Formula; Space group; Case; Theory; Result
Co4 Fe1 Ni7; P4/mmm; -; DFT (PBEsol); "smallest principal value of the phonon-limited resistivity tensor at 300 K 2.01 μΩ·cm; average phonon-limited current spin polarization 94 %; magnitude of the average transport spin polarization (electron–phonon scattering only) 94 %; largest phonon-limited transport spin polarisation along any direction 97 %"
As2 Ba1 Pd2; P4/mmm; -; DFT (PBEsol); "smallest principal value of the phonon-limited resistivity tensor at 300 K 32.51 μΩ·cm; electrical resistivity anisotropy ratio (max/min) 2.02; electron-phonon resistivity at 77 K in the Ziman approximation 8.06 μΩ·cm; temperature coefficient of the phonon-limited resistivity at 300 K 0.346 % per K; electron momentum relaxation time at 300 K (Drude model) 7.3 fs; plasma frequency (PBEsol) 4.15 eV"
V3 W5; P4/mmm; -; DFT (PBEsol); "smallest principal value of the phonon-limited resistivity tensor at 300 K 4.26 μΩ·cm; electrical resistivity anisotropy ratio (max/min) 1.23; electron-phonon resistivity at 77 K in the Ziman approximation 0.49 μΩ·cm; temperature coefficient of the phonon-limited resistivity at 300 K 0.389 % per K; electron momentum relaxation time at 300 K (Drude model) 21.6 fs; plasma frequency (PBEsol) 7.06 eV"
tetragonal Nb4N3; -; -; DFT (r2SCAN); smallest principal value of the phonon-limited resistivity tensor at 300 K 33.17 μΩ·cm
Cr1 Rh5 Ti6; Cmmm; -; DFT (r2SCAN); smallest principal value of the phonon-limited resistivity tensor at 300 K 36.50 μΩ·cm
C1 Cl1 Y1; C2/m; -; DFT (r2SCAN); smallest principal value of the phonon-limited resistivity tensor at 300 K 28.64 μΩ·cm
Co2 Ga4 Mn1; R-3m; -; DFT (PBEsol); "smallest principal value of the phonon-limited resistivity tensor at 300 K 11.28 μΩ·cm; magnitude of the average transport spin polarization (electron–phonon scattering only) 0.00 %; largest phonon-limited transport spin polarisation along any direction 0.00 %"
N2 Y1 Zr1; R-3m; -; DFT (PBEsol); "smallest principal value of the phonon-limited resistivity tensor at 300 K 11.23 μΩ·cm; electrical resistivity anisotropy ratio (max/min) 1.12; electron-phonon resistivity at 77 K in the Ziman approximation 0.67 μΩ·cm; temperature coefficient of the phonon-limited resistivity at 300 K 0.475 % per K; electron momentum relaxation time at 300 K (Drude model) 10.5 fs; plasma frequency (PBEsol) 6.21 eV"
N1 P1 V3; Cmcm; -; DFT (PBEsol); "smallest principal value of the phonon-limited resistivity tensor at 300 K 52.75 μΩ·cm; electrical resistivity anisotropy ratio (max/min) 1.96; electron-phonon resistivity at 77 K in the Ziman approximation 8.96 μΩ·cm; temperature coefficient of the phonon-limited resistivity at 300 K 0.390 % per K; electron momentum relaxation time at 300 K (Drude model) 5.1 fs; plasma frequency (PBEsol) 3.69 eV"
As1 S1 Y2; R-3m; -; DFT (PBEsol); "smallest principal value of the phonon-limited resistivity tensor at 300 K 15.45 μΩ·cm; electrical resistivity anisotropy ratio (max/min) 1.17; electron-phonon resistivity at 77 K in the Ziman approximation 2.37 μΩ·cm; temperature coefficient of the phonon-limited resistivity at 300 K 0.369 % per K; electron momentum relaxation time at 300 K (Drude model) 11.5 fs; plasma frequency (PBEsol) 5.00 eV"
anti-CdI2-type Ti2O; P-3m1; -; DFT (r2SCAN); smallest principal value of the phonon-limited resistivity tensor at 300 K 12.34 μΩ·cm
Cu3 Nb4; P6/mmm; -; DFT (r2SCAN); smallest principal value of the phonon-limited resistivity tensor at 300 K 24.78 μΩ·cm
Ag3 In2 Rb1; Cmcm; -; DFT (r2SCAN); smallest principal value of the phonon-limited resistivity tensor at 300 K 24.84 μΩ·cm
Ni1 Rh2 Zn3; P-3m1; -; DFT (r2SCAN); smallest principal value of the phonon-limited resistivity tensor at 300 K 4.83 μΩ·cm
C1 Ga2 Mo2; P63/mmc; -; DFT (r2SCAN); smallest principal value of the phonon-limited resistivity tensor at 300 K 19.38 μΩ·cm
monoclinic Nb6C5; -; -; DFT (r2SCAN); smallest principal value of the phonon-limited resistivity tensor at 300 K 28.73 μΩ·cm
C1 Ga1 Nb3; Cmcm; -; DFT (r2SCAN); smallest principal value of the phonon-limited resistivity tensor at 300 K 37.62 μΩ·cm
Nb5 S4; I4/m; -; DFT (r2SCAN); smallest principal value of the phonon-limited resistivity tensor at 300 K 76.47 μΩ·cm
Ca1 O6 Sc4; C2/m; spin-orbit: if heavy; DFT (r2SCAN); "smallest principal value of the phonon-limited resistivity tensor at 300 K 30.34 μΩ·cm; electrical resistivity anisotropy ratio (max/min) 1.41; ρph(77 K) from Ziman's formula (r2SCAN, with any SOC correction) 1.92 μΩ·cm; relative increase in electron-phonon resistivity with temperature at 300 K in r²SCAN (spin-orbit correction included, if any) 0.449 % per K; r2SCAN Drude scattering time τ of electrons at 300 K, including any SOC correction 8.2 fs; r2SCAN plasma energy including any spin-orbit correction 3.98 eV"
Bi1 O1 Sc2; P4/nmm; -; DFT (PBEsol); "smallest principal value of the phonon-limited resistivity tensor at 300 K 27.47 μΩ·cm; electrical resistivity anisotropy ratio (max/min) 13.68; electron-phonon resistivity at 77 K in the Ziman approximation 5.28 μΩ·cm; temperature coefficient of the phonon-limited resistivity at 300 K 0.386 % per K; electron momentum relaxation time at 300 K (Drude model) 11.6 fs; plasma frequency (PBEsol) 3.26 eV"
NbVGeC; P63mc; spin-orbit: if heavy; DFT (r2SCAN); "smallest principal value of the phonon-limited resistivity tensor at 300 K 29.43 μΩ·cm; electrical resistivity anisotropy ratio (max/min) 1.05; ρph(77 K) from Ziman's formula (r2SCAN, with any SOC correction) 2.84 μΩ·cm; relative increase in electron-phonon resistivity with temperature at 300 K in r²SCAN (spin-orbit correction included, if any) 0.429 % per K; r2SCAN Drude scattering time τ of electrons at 300 K, including any SOC correction 9.3 fs; r2SCAN plasma energy including any spin-orbit correction 4.15 eV"
In1 Pd2 Y1; P63/mmc; -; DFT (r2SCAN); smallest principal value of the phonon-limited resistivity tensor at 300 K 13.83 μΩ·cm
B1 Ru1; P-6m2; -; DFT (r2SCAN); smallest principal value of the phonon-limited resistivity tensor at 300 K 4.98 μΩ·cm
rock-salt TiC; Fm-3m; -; DFT (PBEsol); "smallest principal value of the phonon-limited resistivity tensor at 300 K 12.50 μΩ·cm; electrical resistivity anisotropy ratio (max/min) 1.00; electron-phonon resistivity at 77 K in the Ziman approximation 0.42 μΩ·cm; temperature coefficient of the phonon-limited resistivity at 300 K 0.565 % per K; electron momentum relaxation time at 300 K (Drude model) 30.3 fs; plasma frequency (PBEsol) 3.59 eV"
Mo5 Nb7; Cmmm; -; DFT (r2SCAN); smallest principal value of the phonon-limited resistivity tensor at 300 K 6.93 μΩ·cm
O1 Ti6; P-31m; -; DFT (r2SCAN); smallest principal value of the phonon-limited resistivity tensor at 300 K 42.33 μΩ·cm
Al2 Mo3 Si4; C222; -; DFT (r2SCAN); "smallest principal value of the phonon-limited resistivity tensor at 300 K 34.51 μΩ·cm; electrical resistivity anisotropy ratio (max/min) 3.99; Ziman resistivity ρe-ph at T = 77 K (r²SCAN) 4.86 μΩ·cm; r2SCAN relative temperature coefficient of the electron-phonon resistivity, d(ln ρ)/dT, at 300 K 0.411 % per K; Drude relaxation time at 300 K (r2SCAN) 13.9 fs; ħω_p (r²SCAN) 2.43 eV"
As2 Ba1 Pt1; Cmcm; -; DFT (PBEsol); "smallest principal value of the phonon-limited resistivity tensor at 300 K 22.54 μΩ·cm; electrical resistivity anisotropy ratio (max/min) 4.11; electron-phonon resistivity at 77 K in the Ziman approximation 6.33 μΩ·cm; temperature coefficient of the phonon-limited resistivity at 300 K 0.349 % per K; electron momentum relaxation time at 300 K (Drude model) 9.2 fs; plasma frequency (PBEsol) 4.02 eV"
B1 N1 Ti2; Cmcm; -; DFT (r2SCAN); smallest principal value of the phonon-limited resistivity tensor at 300 K 23.56 μΩ·cm
ε-TiO; -; -; DFT (PBEsol); "smallest principal value of the phonon-limited resistivity tensor at 300 K 23.40 μΩ·cm; electrical resistivity anisotropy ratio (max/min) 1.01; electron-phonon resistivity at 77 K in the Ziman approximation 1.46 μΩ·cm; temperature coefficient of the phonon-limited resistivity at 300 K 0.459 % per K; electron momentum relaxation time at 300 K (Drude model) 49.1 fs; plasma frequency (PBEsol) 2.06 eV"
B1 C1 Sc1; P63/mmc; -; DFT (r2SCAN); smallest principal value of the phonon-limited resistivity tensor at 300 K 6.19 μΩ·cm
Cd1 Li3; I4/mmm; -; DFT (PBEsol); "smallest principal value of the phonon-limited resistivity tensor at 300 K 11.20 μΩ·cm; electrical resistivity anisotropy ratio (max/min) 1.05; electron-phonon resistivity at 77 K in the Ziman approximation 1.79 μΩ·cm; temperature coefficient of the phonon-limited resistivity at 300 K 0.372 % per K; electron momentum relaxation time at 300 K (Drude model) 9.5 fs; plasma frequency (PBEsol) 6.71 eV"